Computed values

FeMnBaAs2 (100) surface (space group I-4m2, #119), 5.9 Å film
functional: HSE
magnetic moment: 1.32 μB per atom

La2Ir4GeAs3 (space group P-4m2), Sn substituting for Ge, 1 in 4
functional: r²SCAN
substitution energy: 0.94 eV

In3GaP4 (space group P-4m2), Ge substituting for Ga, 1 in 4
functional: DFT-LDA
remark: doubtful: it includes the strain energy of another functional's geometry
substitution energy: 1.23 eV

Zn5Cd5S8Se2 (space group Cm, #8)
functional: HSE
calculated widest gap near the Fermi level: 2.216 eV
calculated gap between filled and empty levels: 2.216 eV

Au5Co, (101) slab, about 11 Å thick ({331} on the underlying cubic axes), with Ni for the outermost Au
functional: HSE
calculated band gap: 0.00 eV

CsC2N2I3 (space group Pmmn, #59), phosphorus replacing nitrogen, 1 in 8
functional: DD-RSH-CAM
calculated widest gap near the Fermi level: 5.420 eV
calculated gap between filled and empty levels: 5.420 eV

HfSnSi2O7 (space group C2, #5), germanium replacing silicon, 25% Ge
functional: GW (G₀W₀@PBEsol)
remark: doubtful: the cells may differ in a second way, such as a distortion that only some of them made, so their differences needn't come from the stated change
calculated widest gap near the Fermi level: 4.676 eV
calculated gap between filled and empty levels: 4.676 eV

CoZr4 (010) surface (space group Ibam, #72), 18.9 Å film
functional: r²SCAN
mean distance to the nearest neighbour: 2.664 Å
distance between the film's outermost nuclei: 17.31 Å
shortest distance between two atoms: 2.522 Å

AuLaSb (space group P6_3/mmc, #194), cadmium replacing antimony, 1 in 12
functional: BEEF-vdW
remark: doubtful: it includes the strain energy of another functional's geometry
substitution energy: 1.51 eV

AlCaAsO (11-20) surface (space group P6_3mc, #186), 9.7 Å film
functional: DFT-LDA
electron affinity: 2.72 eV

WNbS4 (space group R3m, #160), selenium replacing sulfur (site 3 of 8), 1 in 24
functional: HSE06+D3(BJ)
density of states within about 0.4 eV of the Fermi level: 0.293 states/eV per atom

AgPdLaMg (11-20) surface (space group R3m, #160), 7.0 Å film
functional: HSE
density of states within about 0.2 eV of the Fermi level: 0.277 states/eV per atom

MgCdS2 (space group P3m1), neutral Mg interstitial, 32-atom cell, from the pure elements
functional: mBEEF
formation energy: 1.55 eV

SnGeSi2O8 (space group Pm, #6)
functional: SevenNet-l3i5 (machine-learned potential)
formation energy: -2.02 eV per atom

BaSe2O5 (space group C2/c), neutral Cu interstitial, 32-atom cell
functional: PBE0
calculated widest gap near the Fermi level: 2.999 eV
calculated gap between filled and empty levels: 2.999 eV
net spin moment of the cell: 1 μB
largest spin moment on one atom: 0.410 μB

PtRu2W (space group Cmcm, #63)
functional: HSE
calculated band gap: 0.00 eV

NbFeNiGa (space group I-4m2), (100) surface, 3.8 Å film
functional: GGA-PBEsol
surface energy: 2.28 J/m²

VHf3NbC5 (space group Imm2), (010) surface, 6.7 Å film
functional: GGA-PBEsol
work function: 3.78 eV

Ru5ZrSc4 (110) surface (space group P4/mmm, #123), 6.8 Å film
functional: r²SCAN
mean distance to the nearest neighbour: 2.720 Å
distance between the film's outermost nuclei: 4.543 Å
shortest distance between two atoms: 2.693 Å

ZnBaSe2 (space group P4_2/m, #84), gallium replacing zinc, 1 in 8
functional: HSE
calculated widest gap near the Fermi level: 2.022 eV
calculated gap between filled and empty levels: 0.462 eV
net spin moment of the cell: 1 μB
largest spin moment on one atom: 0.234 μB

RbGeSbBr6 (space group P312, #149), neutral lithium interstitial, 27-atom cell
functional: r²SCAN
net spin moment of the cell: 1 μB

Al2Au4YMg (space group R-3m, #166), neutral aluminum vacancy, 32-atom cell, from the pure elements
functional: SCAN+rVV10
remark: doubtful: it includes the strain energy of another functional's geometry
formation energy: 1.62 eV

AuPd5Mg4 (space group P4/mmm, #123)
functional: PET-MAD-S 1.6 (machine-learned potential)
remark: doubtful: the cell is unstable against strain in DFT
bulk modulus: 99 GPa

Sc2Au6In (space group C2/m), (100) surface, 8.7 Å film
functional: r²SCAN
work function: 3.94 eV